DFT results

formula; space group; case; method; remark; upper cutoff frequency for 50% of the cumulative phonon thermal conductivity [THz]; phonon MFP at 50% thermal conductivity accumulation [nm]
4H-SiC; No. 186; Ca replacing C (CaC), 4H polytype, hexagonal (h) C site, charge -1, 1 unpaired electron, Ca relaxed off the site, no free-carrier scattering, 1e20 defects/cm³, 300 K, relaxation-time approximation; r2SCAN + T-matrix and Boltzmann transport; "this method missed its lab check on dopants that give free carriers; the defect's scattering is probably a little low; leaves out scattering by the defect's spin or reorientation; rough, as an atom is too loosely held to be harmonic; its structure depends on the supercell's size"; 2.6; 1000